First-principles data

AlMg₂GeP (P2₁/m)
functional: DFT (PBEsol)
incompressibility: 61 GPa

ordered Nb₀.₅Ta₀.₅Mo₂ (Cmm2)
functional: DFT (PBEsol)
incompressibility: 251 GPa

Mg2Cd2Zn2Te5Se (C2)
functional: hybrid DFT (HSE06)
incompressibility: 43 GPa

Al₅InAs₃P₃ (P3m1)
functional: DFT (PBEsol)
incompressibility: 76 GPa

Ga₃ZnY₄ (P4/mmm)
functional: DFT (PBEsol)
incompressibility: 72 GPa

SnSr₂BaO (P4/mmm)
functional: MACE-MPA-0 (machine-learned potential)
incompressibility: 44 GPa

NbTaV₂C₄ (P2/m)
functional: DFT (PBEsol)
incompressibility: 322 GPa

Hf2CSi (P63/mmc)
functional: DFT (PBEsol)
incompressibility: 173 GPa